Calculations on the ligand transfer F* + SnCl4 → Cl* + SnFCl3, which hands Cl to a top Mg atom (originally bonded to 5 F) on MgF2(110) slab (1.58 nm² cell) with r2SCAN+rVV10 (remark: the saddle may be that of another motion) yield a Bader charge of the reacting Mg atom at the transition state of 1.79 e, a Bader charge of the reacting F atom at the transition state of -0.82 e, a Bader charge of the reacting Sn atom at the transition state of 2.31 e and a Bader charge of the reacting Cl atom at the transition state of -0.84 e.